DFT results

monoclinic Ca3NBr3 (space group P2_1/m)
functional: r2SCAN+rVV10
mean net atomic charge of Ca from Bader analysis: 1.47 e
mean net atomic charge of N from Bader analysis: -2.05 e
mean net atomic charge of Br from Bader analysis: -0.79 e

hexagonal Zr4SiC2S (space group P-6m2)
functional: DFT-r2SCAN
intensity reflection coefficient at 450 nm: 43 %
intensity reflection coefficient at 550 nm: 46 %
intensity reflection coefficient at 633 nm: 54 %
intensity reflection coefficient at 650 nm: 55 %